First-principles data

formula  case  functional  remark  k_B T² d ln k/dT for the reaction from the adsorbed state at 250 °C [eV]  log10 of the surface reaction rate constant relative to the adsorbed state, k in s⁻¹, T = 250 °C  lg(k_rev/s⁻¹), T = 250 °C  lg of the reactive collision probability at the surface at 250 °C
SiOCH, modeled as methylated amorphous SiO₂ with 2.8 Si-CH₃ and 1.4 OH per nm²  reaction O-H* + SiH2(NEt2)2 → O-SiH2(NEt2)* + HNEt2 (SiH2(NEt2)2 = bis(diethylamino)silane), A = 1.45 nm², P = 10 Pa  transition-state theory on rev-vdW-DF2//r2SCAN+rVV10  this method missed its lab check on sticking probabilities; a higher saddle may lie on the way; one patch of a glass that a learned potential made; the slab may have a lower form  0.45  7.7  8.3  -3.5
NH₂/NH-terminated amorphous Si₃N₄ (4.3 NH₂/nm², 4.3 NH/nm²)  reaction N-H* + HfCp(OMe)3 → N-Hf(C5H5)(OMe)2* + MeOH (HfCp(OMe)3 = (cyclopentadienyl)trimethoxohafnium) at a full inhibitor layer of acetic acid (bound by AcOH + NH2* → C2H3O2* + NH3; 4.3 per nm²), less one molecule per cell,, A = 1.16 nm², P = 10 Pa  transition-state theory on HSE06-D3(BJ)//r2SCAN+rVV10  not checked against measurements; its edge-sharing tetrahedra may be unusually reactive; one patch of a glass that a learned potential made; the slab has a lower form; with estimated vibrations  0.96  -1.3  10.7  -11.0